First-principles data

- La2CoO4 (space group Cmce), NM calculation: DFT-PBEsol density of states within about 0.4 eV of the Fermi level 0.385 states/eV per atom, energy relative to the ferromagnetic start 181.9 meV per Co atom
- V2MoS8 (space group Cmm2): rev-vdW-DF2 density of states within about 0.4 eV of the Fermi level 0.379 states/eV per atom
- PbGe13Si2 (space group P3m1): DFT-HSE06 density of states within about 0.4 eV of the Fermi level 0.062 states/eV per atom
- WMnFeGa (space group P4_222): DFT (LDA) density of states within about 0.4 eV of the Fermi level 0.631 states/eV per atom